Computed values

gaseous Sn(MeCp), name: (methylcyclopentadienyl)tin by ωB97M-V//ωB97X-D3(BJ) (remark: not checked against measurements) -> adiabatic electron affinity (anion optimises to a rearranged structure) 0.76 eV
gaseous TiCl2(Me-amd), name: dichloro(N,N'-dimethylacetamidinato)titanium by ωB97M-V//ωB97X-D3(BJ) (remark: not checked against measurements) -> adiabatic electron affinity (EA_a) 0.85 eV
gaseous SF4Br, name: bromotetrafluorosulfur by r²SCAN-D4//ωB97X-D3(BJ) (remark: not checked against measurements; a species has a lower, rearranged form; the neutral has a lower form; this method's vertical and adiabatic electronic energies are in an impossible order, so at least one is poor) -> adiabatic electron affinity (EA_a) 4.67 eV